Computed values

HfZr3Bi2Sb2 [P3m1] by r2SCAN+rVV10 => E_form -0.58 eV/atom
Sc3Pd2 [P4/mbm] by r2SCAN => wavelength at the reflectance minimum 430 nm, R at the reflectance dip 35 %
Sr2GaAsN [P21/m] by r2SCAN => N(E_F) 0.25 per eV per atom
C21H44LiN3Si2 [P1] by r2SCAN+rVV10 => lithium electric field gradient (V_zz) 0.49 ×10²¹ V/m², quadrupole asymmetry parameter for lithium 0.92, magnitude of C_Q(Li) 0.478 MHz, highest nuclear quadrupole resonance frequency of lithium 0.271 MHz
MgNiZn [I4mm] by r2SCAN => imaginary part of the dielectric constant due to interband transitions at 3 eV 18, imaginary part of the dielectric constant due to interband transitions at 5 eV 5.2
Ni8GaSi2 [C2/m] by r2SCAN => imaginary part of the dielectric constant due to interband transitions at 0.5 eV 72, imaginary part of the dielectric constant due to interband transitions at 0.75 eV 48, imaginary part of the dielectric constant due to interband transitions at 1 eV 36, imaginary part of the dielectric constant due to interband transitions at 1.25 eV 28, imaginary part of the dielectric constant due to interband transitions at 1.5 eV 22, imaginary part of the dielectric constant due to interband transitions at 2 eV 15
Mg6CdIn [P-6m2] by r2SCAN => E_form -0.09 eV/atom
LaScSe2 [R3m] by r2SCAN => imaginary part of the dielectric constant due to interband transitions at 3 eV 1.9, imaginary part of the dielectric constant due to interband transitions at 5 eV 8.5
Sn [P63/mmc] by r2SCAN => electron occupation of the 5s subshell per tin atom 1.7, band center ε_5s − E_F of occupied Sn states -6.49 eV, electron occupation of the 5p subshell per tin atom 2.2, band center ε_5p − E_F of occupied Sn states -3.40 eV
Ba2Ag3US6 [C2/m] by r2SCAN+rVV10 => electron effective mass m* 5.80 m0
Mn3CrP6Te2O24 [P1] by r2SCAN+U => E_form -2.17 eV/atom
Bi3AuO6 [P2/m] by r2SCAN => stiffness coefficient c46 -0.2 GPa